Calculated properties

compound, symmetry, case, theory, remark, result
amorphous-like RuO₂ layer on Ru(0001) with 3.8 surface OH per nm² (modelling Ru's native oxide), -, "reaction BuSH → SBu* + H* (by S-H scission; BuSH = butanethiol), 1.57 nm² surface unit cell", r2SCAN+rVV10, one patch of a glass that a learned potential made, H–O separation at the saddle point for the bond that forms 1.44 Å; dTS(S–H) of the bond cleaved in the reaction 1.46 Å; lower bound on the imaginary frequency along the reaction coordinate at the transition state 475 1/cm
"aqueous SiF₃-OSiH₃ + H₃PO₄ reaction (Si–O cleavage, SiO₂ cluster model)", -, "associative attack at 1 molar etchant, with 3 more water molecules included explicitly", PBE0-D3(BJ)/SMD//B3LYP-D4, "this method missed its lab check; in ωB97M-V/SMD it lies below a neighboring minimum, so is no barrier from that side", "Gibbs free energy of the first transition state (Si-O bond formation) relative to the separated reactants at 25 °C 25.8 kJ mol⁻¹; ΔG(TS3, H transfer) vs. separated reactants at 25 °C 17.8 kJ mol⁻¹"
polar dissociation of an isolated PbH₄ molecule to PbH₃⁺ and H⁻ by electron impact, -, -, CCSD(T)//ωB97X-D3(BJ), not checked against measurements, reaction threshold energy from thermochemistry at 0 K 9.58 eV
Al(CH₃)I adsorbed on the Al-terminated (110) surface of γ-TiAl, -, -, r2SCAN+rVV10//rev-vdW-DF2, the same calculation in rev-vdW-DF2 missed its lab check; the slab's lower magnetic state isn't used, "ΔEf [Al(s), CH₄(g), HI(g), H₂(g) reference] -1.83 eV"
F-terminated β-Ga₂O₃(010) (11.6 F/nm²), -, "ligand transfer F* + NbCl5 → Cl* + NbFCl4, which hands Cl to a top Ga atom (originally bonded to 3 F and 2 O), surface unit cell of 1.37 nm²", r2SCAN+rVV10, "not checked against measurements; the surface is metastable, as it has a lower form", "adsorption energy of the unreacted molecule (negative = exothermic) -2.01 eV; energy of the adsorbed products relative to the separated reactants, before desorption -1.59 eV"
titanium disilicide (TiSi₂), Fddd, "molybdenum atom occupying a silicon lattice site (Mo(Si)), a < b < c", PBEsol, not checked against measurements, "formation energy above that of the most favorable Mo site, at the Ti-rich extreme where the formation energy of a native defect falls to zero 0.67 eV; formation energy above that of the most favorable Mo site, at the Si-rich extreme where the formation energy of a native defect falls to zero 5.97 eV; ΔEf relative to the most stable Mo site (midpoint chemical potentials) 3.32 eV"
bare Cu(111), -, "Ru atom (in O3Ru; bonded to 3 O, and to 2 Cu of the surface) of the adsorbed product of the step RuO4 → RuO3* + O*, coverage 1.14 per nm²", r2SCAN+rVV10, the product may have lower forms, d_min(Ru–O) 1.66 Å; d_max(Ru–O) 1.91 Å; minimum adsorbate–substrate bond length d(Ru–Cu) 2.50 Å; maximum Ru–Cu bond distance to the substrate 2.56 Å; height relative to the topmost heavy atom of the surface before adsorption 2.1 Å
gas-phase reaction Al(CH3CH(CH2)CH3)Br2 → Al(CH3CHCH2)Br2 + CH3, -, -, CCSD(T)//PBE0-D3(BJ), not checked against measurements, molar reaction enthalpy at 298 K 330.2 kJ mol⁻¹
3C-carborundum, -, "interstitial carbon (Cᵢ), 3C polytype, charge 0, spin 1, about D2d symmetry, nucleus: Si with 4 C at 1.85 to 1.89 Å, 4.37 Å from the atom with the most spin, mean of 8 alike", DD-PBE0 on HSE06 geometries, the isotropic part lacks core polarization, isotropic part of the ²⁹Si hyperfine tensor -7.87 MHz; anisotropic ²⁹Si hyperfine constant b (A∥ = a + 2b) -0.78 MHz
"capacitor stack at 0 V (film: wurtzite AlN (0001), both electrodes: Hf (0001))", -, "8 cation planes thick, hcp Hf strained to fit the film, single domain", PBEsol on r2SCAN+rVV10 geometries, the same calculation in HSE06 missed its lab check; an interface reacted, electron barrier height for polarization directed away from the interface 1.94 eV; conduction-band offset from the electrode Fermi level (P toward the interface) 2.33 eV; hole SBH at the interface on the tail side of the polarization vector 2.30 eV; Φp (P pointing toward the interface) 1.90 eV
GaN:S (P6₃mc) with [S] = 9.2×10²⁰ cm⁻³ (2.08% of N sites), -, "periodically repeated neutral dopants, lattice constants fixed at the undoped r2SCAN values, no SOC", r2SCAN, not checked against measurements, "ratio of doped to pristine band group velocity at the Fermi level, with supercell folding corrected for 0.99; unfolded-band spectral weight at kF 97 %; S character of the band at the Fermi surface 0.7 %; site-projected band weight at the Fermi surface (replaced atom, before doping) 1.4 %"
a shorted capacitor of polar (Pca21) Hf0.5Zr0.5O2 (001) between TaN(110) electrodes, -, "8 cation planes thick, ordered alloy, rock-salt TaN strained to fit the film, abrupt single-domain model, polarization counted from cubic fluorite", PBEsol on r2SCAN+rVV10 geometries, the same calculation in r2SCAN+rVV10 missed its lab check; includes any change in the interface's bonding, electron barrier with polarization pointing away from the electrode minus that with it pointing toward the electrode 0.61 eV
amorphous Si3N4 with 4.3 NH2 and 4.3 NH per nm², -, "reaction N-H* + Ru(tmm)(CO)3 → N-Ru(CO)3(tmm·H)* (Ru(tmm)(CO)3 = tricarbonyl(trimethylenemethane)ruthenium) at a full inhibitor layer of butyltrihydroxysilane (bound by Si(nBu)(OH)3 + NH2* → SiC4H11O3* + NH3; 3.4 per nm²), 1.16 nm² cell, gas at 10 Pa", transition-state theory on ωB97M-V//r2SCAN+rVV10, "not checked against measurements; from a constrained structure, not a true saddle; its edge-sharing tetrahedra may be unusually reactive; one patch of a glass that a learned potential made; the slab has a lower form; with estimated vibrations", "log k (base 10, k in s⁻¹) for the surface reaction from the adsorbed state at 250 °C -30.0"
HfO₂/SiO₂/Si(001) stack with Al doping in the dielectric, -, O atom (bonded to 1 Si at 1.60 Å and 1 Hf at 1.99 Å with an angle of 129°; 2.4 Å into the amorphous SiO2 from the SiO2/HfO2 interface nearest the channel's upper face) in a stack, HSE06 ΔSCF, atoms' shifts narrowly missed their lab check; one small model of the interface, O 1s core-level shift relative to the mean binding energy inside the amorphous SiO₂ on the channel's top face -1.31 eV
gaseous AlCl2(NH2)⁺, -, "doublet, cation of: amidodichloroaluminium", ωB97X-D3(BJ), -, distance from central Al to ligand Cl 2.025 Å; d(Al–N) 1.959 Å; ∠Cl–Al–Cl 141 degrees; Cl–Al–N valence angle 109 degrees
aqueous half-reaction [Cu(NO2)(H2O)5]⁺ + e⁻ ⇌ [Cu(NO2)(H2O)3] + 2 H2O, -, "ligand, in any protonation state: nitrite", ωB97M-V/SMD//B3LYP-D4 with 12 explicit outer waters, the method's mean absolute error on like measurements is 0.19 V, standard reduction potential vs. SHE 0.16 V
α-cristobalite SiO₂(101) with single silanols (one OH per surface Si) at 4.9 per nm², -, "reaction Hf-O-H* + InMe3 → Hf-O-InMe2* + CH4 (next cycle's ligand exchange; following O-H* + HfCl4 → O-HfCl3* + HCl and then O-HfCl3* + H2O → O-HfCl2(OH)* + HCl and then O-HfCl2(OH)* + H2O → O-HfCl(OH)2* + HCl and then O-HfCl(OH)2* + H2O → O-Hf(OH)3* + HCl; the grafted Hf is bonded to one O and one OH of the surface), surface cell area 1.63 nm²", ωB97M-V//r2SCAN+rVV10, r2SCAN+rVV10 missed its lab check on barriers, "Ea from the adsorbed state 0.87 eV; TS energy vs. separated reactants -0.07 eV; barrier for the back reaction of the adsorbed products 1.49 eV; energetic span of the reaction path, desorption included (largest rise from any state to a later one) 0.87 eV"
amorphous InGaZnO4 of low density (5.24 g/cm³), -, "In atom (neighbours O at 2.11, 2.12, 2.12, 2.14 and 2.29 Å; nearest metal Zn at 2.93 Å), defect-free, quenched sample 1", HSE06 ΔSCF on r2SCAN geometries, not checked against measurements; a learned potential made the glass, "In 3d chemical shift in binding energy, referenced to the average of all In sites in the defect-free film -0.05 eV"
gas-phase silylation reaction Co(CH₂CHCH₂)(CO)₃ + SiH₄ → Co(SiH₃)(CO)₃ + CH₃CHCH₂, -, -, transition-state theory with Eckart tunneling on ωB97M-V//ωB97X-D3(BJ), "not checked against measurements; part of the path wasn't followed, so the barrier may be higher", "log₁₀ reaction probability per collision (100 °C, high-pressure limit) -17.1; log₁₀ reaction probability per collision (200 °C, high-pressure limit) -14.3; log₁₀ reaction probability per collision (300 °C, high-pressure limit) -12.4; log₁₀ reaction probability per collision (400 °C, high-pressure limit) -11.1"
gaseous pyrazole⁺, -, "doublet, cation of: pyrazole", ωB97X-D3(BJ), -, C–H bond length 1.081 Å; shortest C–C bond distance 1.422 Å; largest bonded C–C distance 1.455 Å; shortest N–C bond length 1.295 Å; length of the longest N–C bond 1.305 Å; distance between the N atoms 1.404 Å
"hydrogen interstitial defect in a-In-Zn-O, In/Zn = 1/2", -, average of all samples, HISS, "a learned potential made the glass; the activation energy is too high, to judge by measurements", "percolation threshold energy for long-range hopping above the most stable site, charge state +1 1.40 eV"
RhCl(CO) on CO/Rh(111) at a precoverage of 6.0 CO/nm², -, 1.01 nm² surface supercell, rev-vdW-DF2, this method missed its lab check on clean surfaces, "energy of formation from Rh(s), CH₄(g), H₂O(g), HCl(g) and H₂(g) 0.80 eV; adsorption energy penalty vs. the clean surface (positive = weaker binding) 0.38 eV"
YRu2Ge2, I4/mmm, r2SCAN structure, PBEsol, -, "(ρ₀λ)_a, constant mean free path 18.1 ×10⁻¹⁶ Ω m²; ρ₀λ product along c (constant mean free path approximation) 9.68 ×10⁻¹⁶ Ω m²; ρ0λ from the directionally averaged conductivity in the constant-mean-free-path approximation 14.0 ×10⁻¹⁶ Ω m²"
a-InGaZnO (In:Ga:Zn = 2:2:1), -, "28 Ga atoms, quenched structure 4, no defects", HSE06 on r2SCAN geometries, such values missed their lab check; a learned potential made the glass, overall mean magnitude of the ⁷¹Ga NMR quadrupolar coupling C_Q 17.0 MHz; average absolute nuclear quadrupole coupling constant (C_Q) of ⁷¹Ga for the 21 sites with 4-fold oxygen coordination 17.6 MHz; average absolute nuclear quadrupole coupling constant (C_Q) of ⁷¹Ga for the 7 sites with 5-fold oxygen coordination 15.4 MHz
TiN, Fm-3m, "interstitial F, most stable site, F next to 4 Ti and 4 N, F taken from F2 gas", r2SCAN+rVV10 on rescaled r2SCAN geometries, not checked against measurements, heat of solution without zero-point correction 2.30 eV; solution energy E_sol with r²SCAN ZPE 2.38 eV
gas-phase reaction PH2(nPr) → PH + C3H8, -, -, r2SCAN-D4//PBE0-D3(BJ), not checked against measurements, enthalpy change of the reaction at 298 K 186.1 kJ mol⁻¹
oxidative addition RhCl₃(g) + HI(g) → RhHCl₃I(g), -, -, r2SCAN-D4//ωB97X-D3(BJ), "the same calculation in ωB97M-V missed its lab check on transition metals' reaction enthalpies; a ground state's spin is unsure; a species has a lower, rearranged form", ΔH of reaction at 298 K -65.6 kJ mol⁻¹
m-zirconium(IV) oxide, -, "germanium atom occupying a zirconium lattice site (Ge(Zr)), charge +1, spin 1/2, about C1 symmetry, nucleus: O with 4 Zr at 2.15 to 2.29 Å, 2.53 Å from the atom with the most spin", r2SCAN on HSE06 geometries, in a test radical the isotropic part was over 25% off the all-electron value, a_iso(¹⁷O) -6.54 MHz; anisotropic ¹⁷O hyperfine coupling constant b (A∥ = a + 2b) -4.85 MHz
bare Ru(0001) slab, -, "C atom (bonded to 3 H and C; C-C 1.52 Å; one of 2 alike) of intact adsorbed AlEt3, areal coverage of 0.99 per square nanometer", RPBE ΔSCF on r2SCAN+rVV10 geometries, "not checked against measurements; partly dissociated, with a bond stretched by over 18%", "core-level C 1s binding-energy shift (relative to C bonded to 3 H and C in gaseous AlEt3, after adding the adsorbate-free surface's work function) -1.09 eV"
bixbyite diindium trioxide, -, "mercury atom occupying an indium lattice site (Hg(In)), ground-state structure at each charge state q", HSE06, the supercell may bias an open shell's anisotropy; not checked against measurements, "formation energy change ΔE_form of the defect in charge state 0 for a -1.5% hydrostatic change in cell volume 72 meV; formation energy change ΔE_form of the defect in charge state 0 for a +1.5% hydrostatic change in cell volume -72 meV; change in defect formation energy at -2% biaxial strain in the (001) plane, most favorable orientation, charge state 0 68 meV; change in defect formation energy at +2% biaxial strain in the (001) plane, most favorable orientation, charge state 0 -138 meV; E_form(ε = -1%) − E_form(ε = 0), uniaxial σ ∥ [110], q = 0, lowest-energy orientation -14 meV; E_form(ε = +1%) − E_form(ε = 0), uniaxial σ ∥ [110], q = 0, lowest-energy orientation -41 meV"
gas-phase dissociation SnEt2 → SnEt + C2H5, -, -, ωB97M-V//ωB97X-D3(BJ), not checked against measurements, D_0 2.15 eV
bond scission in CH₂CCH* yielding CHCCH* + H* on hexagonal MoSi₂(101̄1) terminated by Si atoms, -, -, harmonic transition-state theory on r2SCAN+rVV10//rev-vdW-DF2, the same calculation in rev-vdW-DF2 missed its lab check on barriers, log10 of the forward rate coefficient in s⁻¹ at 200 °C 7.5; log10 of the forward rate coefficient in s⁻¹ at 300 °C 8.4; log10 of the forward rate coefficient in s⁻¹ at 400 °C 9.1; log10 of the reverse reaction rate per site in s⁻¹ at unit coverages and 300 °C 5.6